Bi on Si's site next to interstitial C in diamond cubic Si (Fd-3m) (charge +1, atom: Bi with 4 Si at 2.64 to 2.76 Å, part of the defect) was studied in PBEsol ΔSCF on r²SCAN geometries (remark: such values missed their lab check, which had only other elements; one k-point can split like atoms by about 0.3 eV; the frozen core may make Bi's shifts too large), where its core-level Bi 4f binding-energy shift (relative to Bi on Si's site at charge +1) equals -0.08 eV.